Computed values

An O atom (neighbours Ga at 1.89 Å (which has 5 O), Ga at 2.04 Å (5 O), Zn at 2.10 Å (4 O), In at 2.23 Å (6 O)) in amorphous InGaZnO4 (cooled at 3 K/ps) (defect-free, quenched sample 3, 1 eV broadening, energy scale calibrated to ZnO's measured peak) was studied in r²SCAN with half a core hole (remark: such values missed their lab check; a learned potential made the glass), where its O K-edge absorption onset at a cross section of 0.25 Mb equals 532.31 eV, its O K-edge absorption centroid position in the 528–548 eV window equals 538.92 eV, its photon energy of the 1st of 3 absorption maxima at the oxygen K edge equals 534.6 eV, its absorption peak position E_peak at the O K edge (peak 2 of 3) equals 537.5 eV and its O K-edge XANES peak position (peak 3 of 3) equals 540.2 eV.